DFT results

compound, symmetry, functional, remark, result
NdBO3, Pnma, HSE06 hybrid DFT, 4f levels left out, calculated smallest direct gap 6.42 eV
magnesium cadmium sulfide (MgCd2S3), Cmc21, r²SCANh, -, calculated smallest direct gap 3.01 eV; calculated Eg (with SOC) 2.99 eV; mass density 3.93 g/cm³; formation energy ΔEcp relative to the most competing phases 8 meV/atom